Simulation summary

amorphous 4:1:1 indium-gallium-zinc oxide, In atom (bonded to 6 O at 2.07 to 2.33 Å), defect-free, quenched sample 3
functional: r2SCAN with semicore states
remark: such values missed their lab check, which had only other elements; a learned potential made the glass
¹¹⁵In quadrupolar coupling constant C_Q: 213 MHz